Computed values

polar orthorhombic (Pca21) HfO2 with Co on 3.12% of the cation sites and compensating vacancies on 1.56% of the O sites, stress-free, one quasi-random Hf31CoO63 cell, uniform polarization reversal with oxygen crossing the cation planes, through Pbcm | r²SCAN (remark: the same calculation in r2SCAN+rVV10 missed its lab check; real films switch at far lower fields) | Ec (intrinsic, max. path slope, forward) 17.9 MV/cm | Ec (intrinsic, max. path slope, backward) 17.9 MV/cm
gas-phase ion-pair formation e⁻ + Ca(allyl) → Ca⁺ + allyl⁻ + e⁻ | PBE0-D3(BJ)//ωB97X-D3(BJ) (remark: not checked against measurements) | thermodynamic threshold (T = 0 K) 7.25 eV
amorphous In-Ga-Zn oxide (In:Ga:Zn = 10:1:1), Ga atom (bonded to 5 O; 3.70 Å from the defect) at interstitial H (charge -1; as a hydroxyl; nearest metals In at 2.6 Å, In at 2.7 Å, In at 2.7 Å, In at 2.8 Å and In at 2.9 Å) | r²SCAN (remark: such values missed their lab check; a learned potential made the glass; it may ionize in a larger cell; metals trap two of the electrons, and in HSE06 such forms are almost never as stable as charge +1) | NQCC C_Q for Ga-71 15.1 MHz | asymmetry parameter of the nuclear quadrupole interaction 0.61
e + GeH3I → I + GeH3+ + 2e (dissociative ionization, gas phase) | PBE0-D3(BJ)//ωB97X-D3(BJ) (remark: not checked against measurements) | thermodynamic threshold (T = 0 K) 10.87 eV